DFT results

1. rhombohedral InGa₇As₈ [R3m, rhombohedral]: PET-OMat-S+D3(BJ) (machine-learned potential) formation energy from the elements -0.26 eV per atom
2. monoclinic Au₂GeO₃ [Cc, monoclinic]: optB88-vdW formation energy from the elements -0.63 eV per atom
3. hexagonal LuCuGe [P6₃/mmc, hexagonal]: DFT-r2SCAN formation energy from the elements -0.70 eV per atom
4. Sb4SSeTe4 [Cm]: PBEsol+D3(BJ) formation energy from the elements -0.20 eV per atom
5. rhombohedral InAl₅N₄As₂ [R3, rhombohedral]: PET-OMat-S (machine-learned potential) formation energy from the elements -0.69 eV per atom
6. orthorhombic TiSnGe₂O₈ [Imm2, orthorhombic]: optB88-vdW (remark: doubtful: it includes the strain energy of another functional's geometry) formation energy from the elements -2.19 eV per atom
7. tetragonal Na₂SrSiO₄ [I4̄2m, tetragonal]: DFT-PBEsol formation energy from the elements -2.49 eV per atom
8. trigonal Zr₅VC₆ [P3̄m1, trigonal]: rVV10 (remark: doubtful: it includes the strain energy of another functional's geometry) formation energy from the elements -0.76 eV per atom
9. trigonal K₃H₂Br [P3̄m1, trigonal]: DFT-r2SCAN formation energy from the elements -0.86 eV per atom
10. trigonal Mo₂Si [P3̄1m, trigonal]: DFT-r2SCAN formation energy from the elements 0.28 eV per atom
11. tetragonal VSn₃ [I4/mmm, tetragonal]: r2SCAN+D3(BJ)-ATM formation energy from the elements 0.29 eV per atom
12. TaCuGe [P63/mmc]: AM05 (remark: doubtful: it includes the strain energy of another functional's geometry) formation energy from the elements -0.07 eV per atom
13. cubic Ca₈CoPt [Fm3̄m, cubic]: r2SCAN+rVV10 formation energy from the elements -0.09 eV per atom
14. tetragonal Sc₂CuIn [P4/mmm, tetragonal]: DFT-PBEsol formation energy from the elements -0.39 eV per atom
15. monoclinic Zn₄STe₃ [Cm, monoclinic]: DFT-r2SCAN formation energy from the elements -0.63 eV per atom
16. monoclinic Rb₄Au₂HCl [P2/m, monoclinic]: AM05 (remark: doubtful: it includes the strain energy of another functional's geometry) formation energy from the elements -0.53 eV per atom
17. YPdCdGe2 [I-4m2]: DFT-HSE06 formation energy from the elements -0.65 eV per atom
18. tetragonal Zn₅AgSi [P4/mmm, tetragonal]: DFT-PBEsol formation energy from the elements 0.06 eV per atom
19. tetragonal CaY₂Pt₂Au [I4mm, tetragonal]: DFT-r2SCAN formation energy from the elements -1.10 eV per atom
20. tetragonal HfZrV₂Ge₂ [I4mm, tetragonal]: DFT-PBEsol formation energy from the elements -0.70 eV per atom
21. orthorhombic Ag₂TiSeTe₂ [Cmc2₁, orthorhombic]: PET-MAD-S 1.6 (machine-learned potential) formation energy from the elements -0.47 eV per atom
22. CaTlSeI [R3m]: DFT-r2SCAN (remark: doubtful: it includes the strain energy of another functional's geometry) formation energy from the elements -1.53 eV per atom
23. NbOsSb [F-43m]: RPA@r2SCAN formation energy from the elements -0.32 eV per atom
24. monoclinic Ta₄ZrTi₃Si₄ [C2/m, monoclinic]: DFT-HSE06 formation energy from the elements -0.57 eV per atom
25. monoclinic CuAlSeS [Pm, monoclinic]: r2SCAN+D4 formation energy from the elements -0.72 eV per atom
26. Sr2Mg3O5 [Immm]: DFT-r2SCAN formation energy from the elements -2.81 eV per atom
27. triclinic Mg₄Al₃GaAs₄O₄ [P1, triclinic]: DFT-r2SCAN formation energy from the elements -1.58 eV per atom
28. HfScZnGa [F-43m]: DFT (LDA) formation energy from the elements -0.44 eV per atom
29. orthorhombic MoRu [Pmmn, orthorhombic]: SG4 formation energy from the elements 0.12 eV per atom
30. tetragonal ZrCu₂Si₂ [I4/mmm, tetragonal]: OFR2 (remark: doubtful: it includes the strain energy of another functional's geometry) formation energy from the elements -0.48 eV per atom
31. CdNb2O6 [C2/m]: MS2 (remark: doubtful: it includes the strain energy of another functional's geometry) formation energy from the elements -2.40 eV per atom
32. rhombohedral Zn₅SSe₄ [R3m, rhombohedral]: DFT (LDA) formation energy from the elements -0.63 eV per atom